Calculated properties

Compound	Functional	Remark	Result
amorphous In-Ge-Sn-Si-O (cation ratio In:Ge:Sn:Si = 57:22:13:8)	r2SCAN+rVV10	a learned potential made the glass	specific heat capacity in the harmonic approximation at 500 K 0.473 kJ/(kg K); specific heat capacity in the harmonic approximation at 600 K 0.490 kJ/(kg K)
amorphous B-Si-Y-O (cation ratio B:Si:Y = 37:32:31)	r2SCAN+rVV10	a learned potential made the glass	specific heat capacity in the harmonic approximation at 100 K 0.239 kJ/(kg K); specific heat capacity in the harmonic approximation at 150 K 0.362 kJ/(kg K); specific heat capacity in the harmonic approximation at 200 K 0.461 kJ/(kg K); specific heat capacity in the harmonic approximation at 250 K 0.543 kJ/(kg K); specific heat capacity in the harmonic approximation at 300 K 0.610 kJ/(kg K); specific heat capacity in the harmonic approximation at 400 K 0.713 kJ/(kg K)
amorphous Si54B21Al16Y9 oxynitride with 47% N	r2SCAN+rVV10	a learned potential made the glass	specific heat capacity in the harmonic approximation at 100 K 0.214 kJ/(kg K); specific heat capacity in the harmonic approximation at 150 K 0.358 kJ/(kg K); specific heat capacity in the harmonic approximation at 200 K 0.485 kJ/(kg K); specific heat capacity in the harmonic approximation at 250 K 0.594 kJ/(kg K); specific heat capacity in the harmonic approximation at 300 K 0.686 kJ/(kg K); specific heat capacity in the harmonic approximation at 400 K 0.825 kJ/(kg K)
amorphous Se-S-As-Te (26 at.% S, 16 at.% As and 10 at.% Te, balance Se)	r2SCAN+rVV10	a learned potential made the glass	specific heat capacity in the harmonic approximation at 500 K 0.343 kJ/(kg K); specific heat capacity in the harmonic approximation at 600 K 0.345 kJ/(kg K)
amorphous Te-S-Ge (43 at.% S and 5 at.% Ge, balance Te)	r2SCAN+rVV10	a learned potential made the glass	specific heat capacity in the harmonic approximation at 500 K 0.290 kJ/(kg K); specific heat capacity in the harmonic approximation at 600 K 0.293 kJ/(kg K)
amorphous C-H-Si-O (13 at.% H, 11 at.% Si and 7 at.% O, balance C, 2.649 g/cc)	r2SCAN+rVV10	a learned potential made the glass	specific heat capacity in the harmonic approximation at 500 K 1.21 kJ/(kg K); specific heat capacity in the harmonic approximation at 600 K 1.36 kJ/(kg K)
amorphous Se-As (7 at.% As, balance Se)	r2SCAN+rVV10	a learned potential made the glass	specific heat capacity in the harmonic approximation at 100 K 0.230 kJ/(kg K); specific heat capacity in the harmonic approximation at 150 K 0.268 kJ/(kg K); specific heat capacity in the harmonic approximation at 200 K 0.287 kJ/(kg K); specific heat capacity in the harmonic approximation at 250 K 0.297 kJ/(kg K); specific heat capacity in the harmonic approximation at 300 K 0.303 kJ/(kg K); specific heat capacity in the harmonic approximation at 400 K 0.309 kJ/(kg K)
amorphous Si-Mg-O (cation ratio Si:Mg = 85:15)	r2SCAN+rVV10	a learned potential made the glass	specific heat capacity in the harmonic approximation at 100 K 0.270 kJ/(kg K); specific heat capacity in the harmonic approximation at 150 K 0.425 kJ/(kg K); specific heat capacity in the harmonic approximation at 200 K 0.555 kJ/(kg K); specific heat capacity in the harmonic approximation at 250 K 0.663 kJ/(kg K); specific heat capacity in the harmonic approximation at 300 K 0.753 kJ/(kg K); specific heat capacity in the harmonic approximation at 400 K 0.890 kJ/(kg K)
amorphous Hf-Zr-Al-Ti-O (cation ratio Hf:Zr:Al:Ti = 51:25:14:10)	r2SCAN+rVV10	a learned potential made the glass	specific heat capacity in the harmonic approximation at 500 K 0.421 kJ/(kg K); specific heat capacity in the harmonic approximation at 600 K 0.436 kJ/(kg K)
amorphous Ni61Si23Mg16	r²SCAN	a learned potential made the glass	specific heat capacity in the harmonic approximation at 500 K 0.518 kJ/(kg K); specific heat capacity in the harmonic approximation at 600 K 0.525 kJ/(kg K)
amorphous Si-P-Y-O (cation ratio Si:P:Y = 51:26:23)	r2SCAN+rVV10	a learned potential made the glass	specific heat capacity in the harmonic approximation at 100 K 0.243 kJ/(kg K); specific heat capacity in the harmonic approximation at 150 K 0.371 kJ/(kg K); specific heat capacity in the harmonic approximation at 200 K 0.475 kJ/(kg K); specific heat capacity in the harmonic approximation at 250 K 0.559 kJ/(kg K); specific heat capacity in the harmonic approximation at 300 K 0.628 kJ/(kg K); specific heat capacity in the harmonic approximation at 400 K 0.733 kJ/(kg K)
amorphous As34Sb8Te58	r2SCAN+rVV10	a learned potential made the glass	specific heat capacity in the harmonic approximation at 500 K 0.226 kJ/(kg K); specific heat capacity in the harmonic approximation at 600 K 0.226 kJ/(kg K)